{"compound": "individual Mg adatom at the Au(111) B-step with triangular microfacets", "method": "transition-state theory on r2SCAN+rVV10", "remark": "this method missed its lab check on barriers", "hopping rate per path for step descent at 25 °C [s⁻¹]": 2.5e+07, "hopping rate per path for step descent at 100 °C [s⁻¹]": 2.7e+08, "hopping rate per path for step descent at 250 °C [s⁻¹]": 4e+09, "hopping rate per path for step descent at 400 °C [s⁻¹]": 1.8e+10}